Calculated properties

[HSE06-D3(BJ)//r2SCAN+rVV10] bare monoclinic ZrO2(-111), reaction Zr(acac)3* + Hacac(g) → Zr(acac)4* + H* (on O) at a top Zr atom (originally bonded to 6 O), 1.33 nm² cell (remark: not checked against measurements; a state may be metastable; crowded by its periodic images): ligand uptake energy (negative = exothermic) = -0.98 eV
[GGA-PBEsol] polar orthorhombic (space group No. 29) HfO2 co-substituted with Al (6.25% of cation sites) and Y (6.25% of cation sites) plus compensating O-site vacancies (3.12% of O sites), unstressed, one Hf28Al2Y2O62 SQS, +P to −P along the lowest unconstrained path located, 32 f.u. switched (remark: not checked against measurements; the polar phase is strongly distorted): switching barrier Eb = 26.1 meV per formula unit